First-principles data

Calculations on Ba2La3Sn4 (space group P21/c, no. 14) with DFT (r2SCAN) yield a logarithmic derivative of the magnetic moment with respect to volume of 0.90 and a bulk modulus of elasticity of 41.8 GPa.
Calculations on Cr5SiB2 (space group I4/mcm) with DFT (r2SCAN) yield a logarithmic derivative of the magnetic moment with respect to volume of 3.39 and a bulk modulus of elasticity of 163 GPa.